Computed values

Compound; Symmetry; Case; Theory; Remark; Result
CdAsP; C2, no. 5; -; r2SCAN; doubtful; direction-averaged hole mass m_h (harmonic mean) 0.682 m₀
C18H16N4O2; P-1, no. 2; at 4 GPa; r2SCAN+D3(BJ); doubtful; direction-averaged hole mass m_h (harmonic mean) 3.071 m₀
wolframite-type indium vanadate; -; +2% biaxial strain in the (100) plane; r2SCAN; -; "direction-averaged hole mass m_h (harmonic mean) 1.224 m₀; E(ε) − E(0) 6.527 meV per atom; avg. in-plane stress (+ = tension) 4.961 GPa"
beta-beryllium oxide; -; -2% uniaxial strain along [100]; r2SCAN; -; "direction-averaged hole mass m_h (harmonic mean) 1.328 m₀; E(ε) − E(0) 2.673 meV per atom; uniaxial tensile stress (negative in compression) -5.601 GPa"
C2H6Zn; P2_1/c, no. 14; at 2 GPa; rVV10; doubtful; direction-averaged hole mass m_h (harmonic mean) 1.925 m₀
indium niobium fluoride (InNbF8); Amm2, no. 38; -; rev-vdW-DF2; doubtful; direction-averaged hole mass m_h (harmonic mean) 3.297 m₀
Rb2SnSe2O8; R-3m, no. 166; -; OFR2; -; direction-averaged hole mass m_h (harmonic mean) 2.459 m₀
ZnHgSi2P4; I-4, no. 82; -; PBEsol; -; direction-averaged hole mass m_h (harmonic mean) 0.274 m₀
cadmium lead oxide (CdPbO3); R-3, no. 148; -; r2SCAN; doubtful: the gap is so narrow that the bands may be inverted; direction-averaged hole mass m_h (harmonic mean) 2.038 m₀
potassium bicarbonate; P-1, no. 2; -; PBEsol; doubtful; direction-averaged hole mass m_h (harmonic mean) 3.086 m₀
indium aluminum antimonide (InAlSb2); P3m1, no. 156; -; AK13; -; direction-averaged hole mass m_h (harmonic mean) 0.200 m₀
antimony trioxide; P6_3mc, no. 186; -; TM; -; direction-averaged hole mass m_h (harmonic mean) 0.888 m₀
sodium yttrium indium iodide (NaYIn2I6); R3, no. 146; -; AK13; -; direction-averaged hole mass m_h (harmonic mean) 1.234 m₀
lithium indium gallium sulfide (Li2InGaS4); I-42m, no. 121; -; SCAN; doubtful; direction-averaged hole mass m_h (harmonic mean) 0.670 m₀
Mg8SeTe7; Pmm2, no. 25; -; mTASK; -; direction-averaged hole mass m_h (harmonic mean) 0.594 m₀
GeO2; C2/m; +1% uniaxial strain along [001], other dimensions held; PBEsol; doubtful; direction-averaged hole mass m_h (harmonic mean) 3.848 m₀
C8H6Se2; P2_1/c, no. 14; -; MGGAC; -; direction-averaged hole mass m_h (harmonic mean) 2.998 m₀
Ag4SiGeS6; P1, no. 1; -; HSE06; doubtful; direction-averaged hole mass m_h (harmonic mean) 0.851 m₀
K2CaMnV2O8; P-3m1; -; N12; doubtful; direction-averaged hole mass m_h (harmonic mean) 8.480 m₀
BaYSe2Cl; P4/mmm, no. 123; -; LDA; -; "direction-averaged hole mass m_h (harmonic mean) 0.451 m₀; G_H 25.58 GPa; Hill-averaged Young's modulus 66.28 GPa; elastic constant C11 120.0 GPa; elastic constant C12 25.13 GPa"
C3H6S; P2_1/c, no. 14; at 1.5 GPa; rVV10; doubtful; direction-averaged hole mass m_h (harmonic mean) 2.240 m₀
PbGe7SeTe7; Cm, no. 8; -1.5% uniaxial strain along [100]; PBEsol; doubtful: the gap is so narrow that the bands may be inverted; direction-averaged hole mass m_h (harmonic mean) 0.127 m₀
hafnium oxide; P4_2/nmc, no. 137; +1.6% uniaxial strain along [110], other dimensions held; GLLB-SC; doubtful; direction-averaged hole mass m_h (harmonic mean) 1.592 m₀
C6H6N2O4S; Cc; at 4.5 GPa; rVV10; doubtful; direction-averaged hole mass m_h (harmonic mean) 2.093 m₀